Calculated properties

The (100) face of monoclinic Ga6PAs5 (space group C2) (17.9-Å-thick slab) was studied in MS0, where its valence band maximum below the vacuum level equals 5.12 eV. Within LDA, the (11-20) face of rhombohedral magnesium metastannate (MgSnO3) (space group R3c) (7.9-Å-thick slab) (remark: doubtful: it includes the strain energy of another functional's geometry) is found to have a specific surface energy of 1.91 J/m^2. Within LDA, a mercury-for-gold substitution (5-fold site) in orthorhombic Sr2Au3Zn4Al (space group C222) (1-in-9 replacement) is found to have a density of states within about 0.4 eV of the Fermi energy of 0.450 states/eV per atom. trigonal SrH12O6Cl2 (space group P321) was studied in HSE06, where its calculated max. energy gap near E_F equals 6.394 eV and its calculated energy gap between occupied and unoccupied states equals 6.394 eV. A lead-for-indium substitution in hexagonal InAl2C (space group P6_3/mmc) (1-in-8 replacement) was studied in HSE06, where its density of states within about 0.4 eV of the Fermi energy equals 0.136 states/eV per atom. Within PBEsol, a chlorine-for-oxygen substitution (next to 1 Ge and 2 Ti) in orthorhombic TiGeO4 (space group Pmmm) (1-in-24 replacement) (remark: doubtful: the moment doesn't fit the electron count, so bands are partly filled on this k-mesh) is found to have a net spin magnetization integrated over the cell of 0.875 μB and a largest atomic spin magnetic moment of 0.293 μB. A neutral Hf vacancy (site 4 of 4) in Hf4SSeTe6 (space group Pm) (24-atom cell) was studied in B1WC (remark: doubtful), where its calculated max. energy gap near E_F equals 0.691 eV and its calculated energy gap between occupied and unoccupied states equals 0.691 eV. A neutral sulfur vacancy (site 2 of 2) in rhombohedral ordered SnS1.5Se0.25Te0.25 (space group R3m) (24-atom supercell, elemental reference states) was studied in HSE06 (remark: doubtful: it includes the strain energy of another functional's geometry), where its formation enthalpy equals 1.42 eV.